Calculated properties

EAM (force field) gives Pt2CoFe3 (space group #10) a cell volume per atom of 12 A^3/atom.

DFT (PBEsol) predicts that SnSi2 (space group #181) has a cell volume per atom of 20 A^3/atom.